DFT results

RPBE on rescaled r2SCAN geometries run on Ni2Al3 in P-3m1, Ar at a vacancy trap on the Ni sublattice (remark: not checked against measurements) finished: log10 of the vacancy concentration per host atom required to trap 50% of the Ar at 100 °C = -19.8, log10 of the vacancy concentration per host atom required to trap 50% of the Ar at 400 °C = -11.4, log10 of the vacancy concentration per host atom required to trap 50% of the Ar at 800 °C = -7.5
PBEsol on rescaled r2SCAN geometries run on TiSi in Pnma, Ar trapped at a vacancy of Ti (remark: not checked against measurements; the small cell strains the interstitial, raising its energy) finished: log10 of the vacancy concentration per host atom required to trap 50% of the Ar at 100 °C = -60.5, log10 of the vacancy concentration per host atom required to trap 50% of the Ar at 400 °C = -33.8, log10 of the vacancy concentration per host atom required to trap 50% of the Ar at 800 °C = -21.5